At the r2SCAN+U with independent particles and r2SCAN+U's gap, at long wavelengths level, Gd2CuO4 (I4/mmm) shows a zero-frequency birefringence at the independent-particle level of 0.415 and a zero-frequency IPA refractive index n(0) of 2.39.
According to r2SCAN+rVV10, the (101) surface of Hg3ZnTe4 (I-42m) has an E_surf of 0.36 J m-2.
According to r²SCAN, the (011) facet of Ca₂Sb₂O₇ (Imma, No. 74) (remark: may be polar) has an E_surf of 1.68 J m-2.
According to HSE06, Mg2InCr3S8 (R-3m) (remark: without scattering by spins) has a lattice thermal conductivity along the a axis at room temperature from the Boltzmann transport equation with HSE06 of 11.71 W/(m K), a BTE-calculated LTC along the b axis at room temperature using HSE06 of 11.71 W/(m K), a lattice thermal cond. κ_latt ∥ c (T = 300 K, HSE06, Boltzmann eq.) of 12.25 W/(m K), a direction-averaged LTC in the isotopically pure limit at room temperature (phonon BTE at the HSE06 level) of 12.02 W/(m K) and a lattice thermal conductivity along the most conductive direction at room temperature from the Boltzmann transport equation with HSE06 of 12.25 W/(m K).
At the r²SCAN level, CaIr2O6 (P-31m) (remark: the magnetic order is undecided) shows a largest local moment of 0.73 μB and a volume magnetization μ_0M of 0.00 T.
At the r²SCAN level, the (001) facet of SrNiAl₄ (Pmma, No. 51) (spin-paired calculation) shows a WF of 2.71 eV.
At the r2SCAN+U level, La4MgMo2O12 (P-1) shows a Λ_50 (r2SCAN+U phonon BTE, 300 K) of 35.1 nm and a r2SCAN+U BTE 4ph share of heat-carrying phonon scattering at room temperature of 6.7 %.
At the r2SCAN+rVV10 level, SrTh₂Te₅ (I4/mcm, No. 140) shows a D_calc of 7.47 g/cm^3, an energy relative to competing phases of 35 meV per atom and a cohesive energy of 4.94 eV per atom.